Calculated properties

When gaseous MoBr2(CO)2⁺ (doublet, cation of: dibromodicarbonylmolybdenum) is calculated with ωB97X-D3(BJ), the ∠C–Mo–C is 96 degrees.